Computed values

With MACE-MPA-0 (machine-learned potential), we obtain for cubic Ba2BiTaO6 (Fm-3m) a relative energy E_rel (reference: Pmm2 structure) of -71.42 meV per atom.

Calculations on tetragonal CaPbSn2O6 (P4/mmm) with r2SCAN meta-GGA yield a relative energy E_rel (reference: Pmm2 structure) of 18.09 meV per atom.